According to DFT (PBEsol), the band of the O-H stretch of OH bonded to Si (one mode per cell) at the reacting site after the step O-HfCl3* + MeNH2 → O-HfCl2(NHMe)* + HCl (earlier: HfCl4 binds at O-H and loses Cl as HCl) on α-cristobalite SiO2(101) surface with 4.9 single silanol groups per nm² (1.6 nm² cell) (remark: not checked against measurements; another conformer than in r2SCAN+rVV10; the product may have lower forms; rough, from few k-points) has an infrared intensity per cell, sum of the two in-plane polarizations of 390 km/mol.
At the DD-PBE0 on HSE06 geometries level, Mo on Zn's site in wurtzite ZnO (space group P63mc) (charge +3, spin 1/2, about Cs symmetry, nucleus: O with 4 Zn at 1.94 to 1.98 Å, 4.02 Å from the atom with the most spin, mean of 2 alike) shows a ¹⁷O A_iso of -2.35 MHz, a ¹⁷O dipolar hyperfine coupling T (A∥ = a_iso + 2T) of -0.53 MHz and an integrated spin magnetization in the atom's Voronoi volume of 0.002 electrons.
At the DD-r2SCAN level, the P–vacancy pair in diamond-cubic Ge (space group No. 227) (net spin 0 μB at charge -1 and 1 μB at charge -2) (remark: the spin is unsure; depends on the cell's size; such values missed their lab check) shows a free-to-bound emission linewidth at 0 K (electron capture in charge state -1) of 0.06 eV and a PL band width W(0 K) for hole capture by the -2 state of 0.04 eV.
At the r2SCAN+rVV10 level, a C atom (bonded to 3 H and Si; one of 3 alike) of intact adsorbed SiMe3(NMe2) on bare GaN (10-10) substrate (coverage 1.01 per nm²) (remark: at best metastable, as a reacted form is lower) shows a C-H bond length (min) of 1.09 Å, a longest C–H bond of 1.10 Å, a d_C-Si of 1.85 Å and a height relative to the topmost heavy atom of the surface before adsorption of 3.1 Å.
According to PBE0-D3(BJ) on r2SCAN+rVV10 geometries, the reaction Si-H + H2S → Si-SH + H2 of one molecule with one Si-H bond in a-SiC:H (42 at.% H, Si40C44H60) (lowest found in a search over such bonds) (remark: the same calculation in r2SCAN+rVV10 missed its lab check on reaction energies; the glass is a bond-switching model) has an energy of reaction (referenced to the free gas and pristine glass, with the byproduct desorbed to the gas phase, negative when favorable) of -0.79 eV.
At the G0W0@ωB97X-D3(BJ)//ωB97X-D3(BJ) level, gaseous furan (remark: not checked against measurements) shows a negative of the energy of occupied level 11 relative to vacuum, counted from the highest, degenerate levels grouped of 23.9 eV, a negative of the energy of occupied level 12 relative to vacuum, counted from the highest, degenerate levels grouped of 25.2 eV and a negative of the energy of occupied level 13 relative to vacuum, counted from the highest, degenerate levels grouped of 33.8 eV.
According to rev-vdW-DF2, an ordered monolayer of the thiol C18H38S (R-SH → RS* + ½ H2, R = octadecyl) on (0001) face of bare ruthenium (5.29 molecules per nm², 1 per cell) (remark: this kind of calculation missed its lab check; such changes were mostly too negative) has a work function change upon coating of -2.49 eV.
At the r2SCAN meta-GGA level, interstitial Ag in Ta5N6 (space group P63/mcm) (remark: not checked against measurements; the ideal crystal is unstable in this method) shows an E_sol(Ag) vs. bulk Ag of 4.54 eV.
According to r2SCAN meta-GGA, WC (space group No. 187) (WC-type structure, under a constant hydrostatic pressure of 8 GPa, in shear on (0001) along [1-100], other stresses relaxed, stress and strain counted from the hydrostatic state) has a W-C bond length (most elongated bond of this type) under a shear strain of 0% of 2.186 Å, a W-C bond length (most elongated bond of this type) under a shear strain of 1.4% of 2.201 Å, a W-C bond length (most elongated bond of this type) under a shear strain of 3.5% of 2.226 Å, a W-C bond length (most elongated bond of this type) under a shear strain of 7% of 2.273 Å, a W-C bond length (most elongated bond of this type) under a shear strain of 10.5% of 2.331 Å and a W-C bond length (most elongated bond of this type) under a shear strain of 12.2% of 2.371 Å.
At the ωB97M-V/C-PCM//B3LYP-D4 level, Hf–O bond cleavage in Hf(OH)F2-OHf(OH)3 (a cluster model of HfO2) by HCl in aqueous solution (3 further explicit waters, etchant at 1 mol/L, its parts already together, a path on which the metal first binds the new group) (remark: this method missed its lab check; includes the metal's uptake of water; the metal may hold too few waters; forms with a further bridge, which can be much lower, were left out) shows a Gibbs free energy of the reactant complex relative to the separated reactants at 25 °C of -159.5 kJ mol⁻¹, a Gibbs free energy of the first transition state (Hf-Cl bond formation) relative to the separated reactants at 25 °C of -143.3 kJ mol⁻¹, a ΔG of the intermediate vs. separated reactants (bond intact, new ligand other than H2O on the metal, 25 °C) of -218.9 kJ mol⁻¹, a Gibbs free energy of TS2 (Hf–O bond cleavage) relative to the separated reactants at 25 °C of -144.0 kJ mol⁻¹ and a G(product complex) − G(separated reactants) at 25 °C of -165.5 kJ mol⁻¹.
According to r2SCAN with HSE06 band edges, interstitial Fe in zeta-Nb2O5 (remark: a lower state may be missing; such peaks were too low in GaN) has a luminescence band maximum for radiative capture of a hole by the defect with charge +2 of 1.68 eV.
According to r2SCAN meta-GGA, non-polar orthorhombic (Pbcn) Hf0.5Zr0.5O2 with Se on 1.56% of the anion sites (stress-free, one quasi-random Hf16Zr16O63Se cell) (remark: not checked against measurements) has an E − E_Pca2_1 of 21.0 meV per formula unit.
According to CCSD(T)//ωB97X-D3(BJ), the gas-phase protolysis Ti(CH3O)Cl3 + CH3OH → Ti(CH3O)2Cl2 + HCl (remark: the same calculation in ωB97M-V missed its lab check on activation energies; its basis overbinds saddles with such heavy atoms, so the barrier is probably too low) has an enthalpy of activation at 298 K (singlet pathway, from separated reactants) of 16.8 kJ mol⁻¹.
According to LAK ΔSCF on r2SCAN geometries, a Ti atom (bonded to 6 N at 2.05 to 2.13 Å; 3.1 Å from the defect's centre; 2.1 Å into the electrode from the electrode's outer plane against the amorphous HfO2) at interstitial H (1.0 Å outside the electrode's outer plane against the amorphous HfO2) in a stack of TiN(001)/a-HfO2/a-SiO2/TiN(001) with 1.7 nm⁻² of excess O (remark: atoms' shifts narrowly missed their lab check; one small model of the interface; the stack has a lower, rebuilt form) has a Fermi-level-referenced Ti 2p3/2 binding energy (calibrated with one measured line) of 455.09 eV and a Ti 2p core-electron binding energy (CEBE) minus its mean inside the electrode without the defect of 0.09 eV.
According to r2SCAN molecular dynamics, one impact of a neutral 5 eV O atom on rearranged form of bare β-Si3N4(0001) (incident along the normal, on a line that passes 1.78 Å from N 0.8 Å below the top and 0.46 Å from Si 1.9 Å below the top, slab at 0 K, depths below the host's highest atom, negative above it) (remark: one trajectory, not a mean) has a r(projectile–nearest atom) at t = 54.7 fs of 1.59 Å, a r(projectile–nearest atom) at t = 68.2 fs of 1.41 Å, a r(projectile–nearest atom) at t = 82.1 fs of 1.69 Å, a r(projectile–nearest atom) at t = 103.3 fs of 1.48 Å, a r(projectile–nearest atom) at t = 165 fs of 1.48 Å and a r(projectile–nearest atom) at t = 207.1 fs of 1.44 Å.
At the r2SCAN meta-GGA level, an O atom (bonded to 2 Ga; 2.53 Å from the defect) at an O vacancy (charge 0; the missing O was bonded to 3 Ga; nearest metals Ga at 1.6 Å, Ga at 1.6 Å, Ga at 2.9 Å, Zn at 3.7 Å and Ga at 3.7 Å) in amorphous gallium zinc oxide with an atomic Ga:Zn ratio of 5:1 (remark: such values missed their lab check; a learned potential made the glass) shows a ¹⁷O C_Q of -5.02 MHz and an EFG tensor asymmetry of 0.69.